Computed values

crystal; functional; C-H distance in the transition state (breaking bond) [Å]; magnitude of the transition state's imaginary frequency (rigid slab) [cm-1]; net Bader charge on the adsorbate in the transition state [e]; zero-point correction to the forward barrier [eV]
bond scission of adsorbed CH₃NHCH that gives CH₃NHC* and H* on ruthenium (10-11); rev-vdW-DF2; 1.50; 722; -0.31; -0.14
reaction MoCp2* → Mo(cyclo[CCHCHCHCH])(Cp)* + H* on Mo(111); rev-vdW-DF2; 1.73; 809; -1.42; -0.15
bond scission of adsorbed CH₃CHC(O)CHCHC that gives CH₂CHC(O)CHCHC* and H* on rhodium (211); rev-vdW-DF2; 1.51; 885; -0.72; -0.11